At the DFT (r2SCAN) level, TiScC2 (P6_3/mmc) shows an interband part of Im ε(ω) at a photon energy of 3 eV of 7.1 and an interband part of Im ε(ω) at a photon energy of 5 eV of 9.1.
At the DFT (r2SCAN) level, Fe4Co2GeSi (P-4m2) shows an interband part of Im ε(ω) at a photon energy of 0.5 eV of 10, an interband part of Im ε(ω) at a photon energy of 0.75 eV of 3.9, an interband part of Im ε(ω) at a photon energy of 1 eV of 4.0, an interband part of Im ε(ω) at a photon energy of 1.25 eV of 17, an interband part of Im ε(ω) at a photon energy of 1.5 eV of 22 and an interband part of Im ε(ω) at a photon energy of 2 eV of 31.
According to DFT (r2SCAN), Ga3LaGe (Cmcm) has an interband part of Im ε(ω) at a photon energy of 3 eV of 20 and an interband part of Im ε(ω) at a photon energy of 5 eV of 6.3.
According to r2SCAN+rVV10, AuSr2Te (Cmcm) has an interband part of Im ε(ω) at a photon energy of 0.5 eV of 4.6, an interband part of Im ε(ω) at a photon energy of 0.75 eV of 3.0, an interband part of Im ε(ω) at a photon energy of 1 eV of 2.8, an interband part of Im ε(ω) at a photon energy of 1.25 eV of 2.3, an interband part of Im ε(ω) at a photon energy of 1.5 eV of 1.5 and an interband part of Im ε(ω) at a photon energy of 2 eV of 2.2.
At the DFT (r2SCAN) level, Ca3Cu2In4 (C2/m) shows an interband part of Im ε(ω) at a photon energy of 0.5 eV of 46, an interband part of Im ε(ω) at a photon energy of 0.75 eV of 28, an interband part of Im ε(ω) at a photon energy of 1 eV of 22, an interband part of Im ε(ω) at a photon energy of 1.25 eV of 32, an interband part of Im ε(ω) at a photon energy of 1.5 eV of 27 and an interband part of Im ε(ω) at a photon energy of 2 eV of 19.
At the DFT (r2SCAN) level, Pd2Co (Immm) shows an interband part of Im ε(ω) at a photon energy of 0.5 eV of 38, an interband part of Im ε(ω) at a photon energy of 0.75 eV of 32, an interband part of Im ε(ω) at a photon energy of 1 eV of 38, an interband part of Im ε(ω) at a photon energy of 1.25 eV of 32, an interband part of Im ε(ω) at a photon energy of 1.5 eV of 33 and an interband part of Im ε(ω) at a photon energy of 2 eV of 25.
According to DFT (r2SCAN), Au2Ni7 (P-31m) has an interband part of Im ε(ω) at a photon energy of 3 eV of 9.1 and an interband part of Im ε(ω) at a photon energy of 5 eV of 6.2.
At the DFT (r2SCAN) level, SrMgAu2Si (I-4m2) shows an interband part of Im ε(ω) at a photon energy of 0.5 eV of 27, an interband part of Im ε(ω) at a photon energy of 0.75 eV of 25, an interband part of Im ε(ω) at a photon energy of 1 eV of 27, an interband part of Im ε(ω) at a photon energy of 1.25 eV of 21, an interband part of Im ε(ω) at a photon energy of 1.5 eV of 21 and an interband part of Im ε(ω) at a photon energy of 2 eV of 22.
According to DFT (r2SCAN), Bi2Ni2Ba (I4/mmm) has an interband part of Im ε(ω) at a photon energy of 3 eV of 9.5 and an interband part of Im ε(ω) at a photon energy of 5 eV of 8.7.
According to DFT (r2SCAN), BaPdGa2Ge (I4mm) has an interband part of Im ε(ω) at a photon energy of 3 eV of 12 and an interband part of Im ε(ω) at a photon energy of 5 eV of 5.6.
According to DFT (r2SCAN), PtRuNiV (Pmmm) has an interband part of Im ε(ω) at a photon energy of 3 eV of 28 and an interband part of Im ε(ω) at a photon energy of 5 eV of 6.7.
According to DFT (r2SCAN), AlZnRh2Ca2 (Ibam) has an interband part of Im ε(ω) at a photon energy of 0.5 eV of 32, an interband part of Im ε(ω) at a photon energy of 0.75 eV of 53, an interband part of Im ε(ω) at a photon energy of 1 eV of 52, an interband part of Im ε(ω) at a photon energy of 1.25 eV of 31, an interband part of Im ε(ω) at a photon energy of 1.5 eV of 21 and an interband part of Im ε(ω) at a photon energy of 2 eV of 14.